Q: What does DFT (r2SCAN) give for Mg on In's site at the P core of the 30° Shockley partial in InP (F-43m) (Burgers vector 1/6⟨112⟩, line along ⟨110⟩, glide plane (111), core structure: glide set, with its core atoms paired along the line, one defect per 16.7 Å of line)?
A: The d_min(Mg–X) in bulk, X = any neighboring atom, charge state -1 is 2.53 Å and the Löwdin partial charge of Mg in the bulk for the -1 charge state is 1.43 e.